Calculated properties

crystal  symmetry  case  theory  remark  formation enthalpy [eV]
monoclinic Pb₅S₂Se₂Te  Cm  neutral interstitial Li, 30-site supercell, all Δμ = 0 relative to the elemental phases  PET-MAD-S 1.6 (machine-learned potential)  -  -0.70
orthorhombic ordered ZnS₀.₅Se₀.₅  Pmc2₁  neutral interstitial Cu, 32-site supercell, all Δμ = 0 relative to the elemental phases  MACE-MPA-0 (machine-learned potential)  -  1.40
monoclinic Sn₂Ge₄SeTe₅  Pm  neutral Te-on-Ge antisite (next to 1 Se and 5 Te), 48-site supercell, all Δμ = 0 relative to the elemental phases  hybrid DFT (HSE06)  doubtful: it includes the strain energy of another functional's geometry  1.34
trigonal Zn₂MgSe₂Te  P3m1  neutral vacant Te site (next to 4 Zn), 48-site supercell, all Δμ = 0 relative to the elemental phases  PBEsol+D3  doubtful: it includes the strain energy of another functional's geometry  3.78
tetragonal Sn₂PbSSe₂  I4/mmm  neutral vacant Sn site, 30-site supercell, all Δμ = 0 relative to the elemental phases  LDA+SOC  doubtful: it includes the strain energy of another functional's geometry  1.23
HfTi5N6  P4/mmm  neutral Hf-on-Ti antisite (site 2 of 3), 48-atom cell, from the pure elements  SOGGA  doubtful: it includes the strain energy of another functional's geometry  -0.11
orthorhombic NiHf₂Si₃  Fmmm  neutral Si-on-Ni antisite, 36-site supercell, all Δμ = 0 relative to the elemental phases  DFT (r2SCAN)  -  3.42
hexagonal Pt₃Nb₅O  P6₃/mcm  neutral Pt-on-Nb antisite (8-fold site), 36-site supercell, all Δμ = 0 relative to the elemental phases  BLYP  doubtful: it includes the strain energy of another functional's geometry  0.30
orthorhombic ordered InAs₀.₅Sb₀.₅  Pmc2₁  neutral vacant Sb site, 32-site supercell, all Δμ = 0 relative to the elemental phases  DFT (LDA)  doubtful: it includes the strain energy of another functional's geometry  2.47
Na4TcO5  I4  neutral Na vacancy, 30-atom cell, from the pure elements  MACE-MPA-0 (machine-learned potential)  -  1.73
orthorhombic AlCu₃Ni₄  Pmm2  neutral vacant Cu site (site 3 of 3), 32-site supercell, all Δμ = 0 relative to the elemental phases  DFT-PBEsol  -  1.54
tetragonal ZrHf₂GeO₈  I-42m  neutral interstitial Hf, 24-site supercell, all Δμ = 0 relative to the elemental phases  DFT (r2SCAN)  doubtful  4.13
monoclinic Ti₂SrO₅  C2  neutral vacant Ti site (site 1 of 3), 48-site supercell, all Δμ = 0 relative to the elemental phases  DFT (r2SCAN)  -  12.69
monoclinic WV₂TiSi₈  P2  neutral vacant Si site (site 1 of 8), 36-site supercell, all Δμ = 0 relative to the elemental phases  hybrid DFT (HSE06)  doubtful: it includes the strain energy of another functional's geometry  1.69
monoclinic MoWTaSe₆  Cm  neutral Mo-on-Se antisite (site 3 of 6), 27-site supercell, all Δμ = 0 relative to the elemental phases  rVV10  -  3.85
rhombohedral LaRb₃Cl₆  R-3  neutral vacant Rb site (site 1 of 2), 30-site supercell, all Δμ = 0 relative to the elemental phases  DFT (r2SCAN)  doubtful: it includes the strain energy of another functional's geometry  5.70
monoclinic Al₂Mg₃GeO₈  Cm  neutral vacant O site (site 6 of 8), 28-site supercell, all Δμ = 0 relative to the elemental phases  DFT (LDA)  doubtful: it includes the strain energy of another functional's geometry  7.16
trigonal MoTiSiC₃  P3m1  neutral vacant Ti site (site 2 of 2), 48-site supercell, all Δμ = 0 relative to the elemental phases  DFT (r2SCAN)  -  5.36
trigonal Nb₃Ta₂C₂N₃  P3m1  neutral interstitial C, 40-site supercell, all Δμ = 0 relative to the elemental phases  r²SCAN-L  doubtful: it includes the strain energy of another functional's geometry  1.04
YSiO  R-3m  neutral Si vacancy, 24-atom cell, from the pure elements  MS2  doubtful: it includes the strain energy of another functional's geometry  2.31
monoclinic InZnF₅  C2/c  neutral In-on-Zn antisite, 28-site supercell, all Δμ = 0 relative to the elemental phases  r²SCAN+D3(BJ)-ATM  doubtful: it includes the strain energy of another functional's geometry  1.23
tetragonal Pt₇HfCa₂P₃  I-4m2  neutral vacant Pt site (site 4 of 4), 26-site supercell, all Δμ = 0 relative to the elemental phases  DFT-PBEsol  -  1.83
rhombohedral RhNaSe₂  R-3m  neutral Se-on-Rh antisite, 28-site supercell, all Δμ = 0 relative to the elemental phases  DFT (LDA)  doubtful: it includes the strain energy of another functional's geometry  1.71
Mg2Zn3S2Te3  Cm  neutral Te vacancy (site 2 of 3), 30-atom cell, from the pure elements  DFT-PBEsol  -  2.23
orthorhombic ordered PbSe₀.₅Te₀.₅  Pmm2  neutral vacant Te site, 32-site supercell, all Δμ = 0 relative to the elemental phases  r²SCAN+SOC  doubtful: it includes the strain energy of another functional's geometry  1.87
cubic CuNi₄Sc  F-43m  neutral Cu-on-Ni antisite, 24-site supercell, all Δμ = 0 relative to the elemental phases  MACE-MPA-0 (machine-learned potential)  -  0.15
orthorhombic Cd₂Mg₂S₃Te  Cmmm  neutral vacant S site (next to 2 Cd and 4 Mg), 32-site supercell, all Δμ = 0 relative to the elemental phases  hybrid DFT (HSE06)  doubtful: it includes the strain energy of another functional's geometry  3.14
tetragonal Ga₆PtSr  P4/mmm  neutral interstitial H, 32-site supercell, all Δμ = 0 relative to the elemental phases  DFT-PBEsol  -  0.42
tetragonal W₂VB₂  P4/mbm  neutral interstitial H, 30-site supercell, all Δμ = 0 relative to the elemental phases  r²SCAN+SOC  -  0.96
monoclinic IrFeCa₂O₆  C2/m  neutral vacant Fe site, 40-site supercell, all Δμ = 0 relative to the elemental phases  DFT-PBEsol  not the ground state; doubtful  3.63
monoclinic Cr₅KS₈  C2/m  neutral interstitial K, 28-site supercell, all Δμ = 0 relative to the elemental phases  SevenNet-0 (machine-learned potential)  not the ground state  -0.17
orthorhombic Ag₃Yb₅  Fmmm  neutral vacant Yb site (site 3 of 3), 32-site supercell, μ_Yb at the Yb-rich limit  DFT-PBEsol  -  1.73